Computed values

1. hexagonal InSn (space group P-6m2): LDA electronic density of states near the Fermi level (within about 0.2 eV) 0.475 states/eV per atom, mean Fermi speed 12.75 10⁵ m/s
2. trigonal Ni2In3 (space group P-3m1), (11-20) face, 8.7 Å film: GGA-PBEsol electron work function 4.43 eV
3. trigonal Ta4Nb2C3 (space group P3m1), neutral V_Nb defect (site 2 of 2), 36-atom cell: GGA-PBEsol electronic density of states near the Fermi level (within about 0.4 eV) 0.415 states/eV per atom
4. rhombohedral BeTe (space group R-3m), As_Te defect, 1 in 26: r²SCAN+D3(BJ) cell length a 3.916 Å, cell length c 20.84 Å, average distance from the dopant site to its 4 nearest neighbors 2.223 Å, relative change in volume per atom -1.302 %
5. Ta3W2Ru (space group P4/mmm): GGA-PBEsol volume 16.2 Å³ per atom
6. D03 Fe3Si, In_Si defect, 25% In: PBEsol+DMFT largest screened d-shell local moment in the paramagnetic phase 2.367 μ_B, largest instantaneous d-electron local moment 2.625 μ_B
7. In3SeF7, O_F defect (site 1 of 3) in a sheet, 1 in 21: HSE06 (remark: doubtful) ionisation energy 7.78 eV
8. cubic Au3TaSe4 (space group P-43m), neutral V_Au defect, 32-atom cell: HSE06 calculated largest gap near EF 1.330 eV, calculated ε(lowest unoccupied) − ε(highest occupied) 0.000 eV
9. orthorhombic Sn3ZnO4 (space group Amm2): HSE06+D3 volume 17.5 Å³ per atom
10. AgCoTe2 (space group R-3m): r²SCAN volume 24.9 Å³ per atom
11. A15 V3Sn, Pd_Sn defect, 1 in 8: WC (remark: doubtful: it includes the strain energy of another functional's geometry) substitutional energy 0.15 eV
12. orthorhombic LiO (space group Pnma), (001) face, 12.3 Å film: LDA (remark: doubtful: it includes the strain energy of another functional's geometry) γ_surf 1.25 J/m2
13. trigonal TaNb3W2C3 (space group P3m1), neutral V_Nb defect (site 3 of 3), 36-atom cell, from the pure elements: r²SCAN ΔEf 4.34 eV
14. tetragonal Hf5VRu4 (space group P4/mmm): r²SCAN (remark: not the ground state; doubtful) calculated band-gap energy 0.00 eV
15. YSc2N3 (space group Pmmn), Al substituting for Sc (site 1 of 2), 1 in 8: HSE06 calculated largest gap near EF 1.085 eV, calculated ε(lowest unoccupied) − ε(highest occupied) 1.085 eV
16. LuNiAl2 (space group Cmcm), (001) surface, 16.9 Å film: r²SCAN electronic density of states near the Fermi level (within about 0.2 eV) 0.480 states/eV per atom
17. monoclinic SnGeBi2Se5 (space group Cm), (010) face, 8.7 Å film: HISS+SOC (remark: doubtful: it includes the strain energy of another functional's geometry) γ_surf 0.19 J/m2
18. trigonal Mg6Pd2Cu (space group P-3m1): EAM (force field) wavenumber of the lowest-lying optical phonon at the Brillouin zone centre (negative if imaginary) 63.41 cm-1
19. TaWCr2 (space group Fm-3m), (110) surface, 6.4 Å film: r²SCAN mean nearest-neighbour distance 2.576 Å, slab thickness between the outermost nuclei 4.370 Å, shortest interatomic distance 2.551 Å
20. monoclinic MgCdI4 (space group P2/m): rev-vdW-DF2 (remark: doubtful: two programs disagree under rev-vdW-DF2) harmonic mean of the directional hole effective masses 1.487 m_e
21. rhombohedral BaSiO3 (space group R-3m): GGA-PBEsol bulk modulus B 147 GPa
22. BaSiP2O8 (space group C2/m), Mo substituting for Si, 1 in 4: r²SCAN total spin moment ms of the cell 2 μ_B
23. orthorhombic PdHgRh2O6 (space group Cmmm), P_O defect (2-fold site), 1 in 18: HSE06 electronic density of states near the Fermi level (within about 0.4 eV) 0.389 states/eV per atom
24. hexagonal ScPd6Ge2 (space group P-62m): GGA-PBEsol volume 15.1 Å³ per atom